formula  symmetry  case  theory  remark  net magnetization [μB per atom]
(110)-oriented CsUAuTe3 surface  #63  12.5-Å-thick slab  r²SCAN  -  0.3
Co2Pt3Cu  P4/mmm  (101) surface, 5.2 Å film  HSE12  -  1.0
Zr2CoNiGe2  #115  -  r²SCAN  -  0.2
CaIr2O6  #162  -  PBEsol  -  0.2
Ni4Pd3Al  #69  -  HSE06  -  0.4
CoNi3  P4/mmm  (110) surface, 6.9 Å film  r²SCAN  -  1.0
TaCrGe  -  slab model of the (10-10) surface, around 12 Å in thickness, indices relative to the ordered structure's axes, outermost Ta exchanged for Zr  PBEsol  -  0.2
NaNpCO5  Pmn21  (100) surface, 7.3 Å film  HISS  -  0.2
Ti2Co  -  slab model of the (001) surface, film thickness ~10 Å, {100}-oriented with respect to the parent cubic axes, Nb in place of the outermost Ti  WC  -  0.0
(110)-oriented MnIrCoAl surface  #216  10.3-Å-thick slab  HSE06  -  1.3
uranium(V,VI) oxide  #65  -  PBEsol+U  -  0.2
WFePt2  P4/mmm  -  MS-PBEl  -  0.9
Pt5In  -  (010) film, about 8 Å thick ({110} on the underlying cubic axes), with Rh for the outermost Pt  HSE06  doubtful  0.5
(100)-oriented RhPd4Ni4 surface  #139  7.9-Å-thick slab  HSE06  doubtful: the cells may be in different spin or electronic states, so their differences needn't come from the stated change  0.8
(010)-oriented SrMnZrN3 surface  #11  9.9-Å-thick slab  r²SCAN  -  0.4
(010)-oriented Fe6PdNi5 surface  #65  15.9-Å-thick slab  HSE06  -  1.9
Zr4VCN4  #107  -  r²SCAN  -  0.2
ScMn2Al4  #139  -  r²SCAN  -  0.6
(11-20)-oriented U2AsN2 surface  #164  5.7-Å-thick slab  optB86b-vdW+SOC  doubtful: the cells may be in different spin or electronic states, so their differences needn't come from the stated change  0.4
Fe3Co2  #123  -  PBEsol  -  2.3
(001)-oriented IrCo6Ni5 surface  #71  10.4-Å-thick slab  PBEsol  -  1.2
Ti3MoS4Se2Te2  #8  -  r2SCAN+D3(BJ)-ATM  -  0.2
(10-10)-oriented KFeMo2O8 surface  #164  14.8-Å-thick slab  vdW-DF2  -  0.2
(110)-oriented MnRhTe surface  #216  8.6-Å-thick slab  HSE06  -  1.4